{"formula": "gaseous YH(NMe2)2", "case": "name: bis(dimethylamido)hydridoyttrium", "xc": "ωB97X-D3(BJ)", "Hirshfeld partial charge on yttrium [e]": 0.77, "Hirshfeld charge on the terminal H atom bonded to the central Y [e]": -0.29, "charge per NMe2 ligand (Hirshfeld) [e]": -0.24}